First-principles data

WTiO4 (Imm2), (100) surface, 6.0 Å film by revPBE => E_vac − E_CBM 3.6 eV
SnSiO4 (Pmn21), (100) surface, 4.4 Å film by DFT-PBEsol => E_vac − E_CBM 6.8 eV